BeHgZnTe3 (space group Imm2)
functional: MS0
heat of formation: -0.3 eV atom⁻¹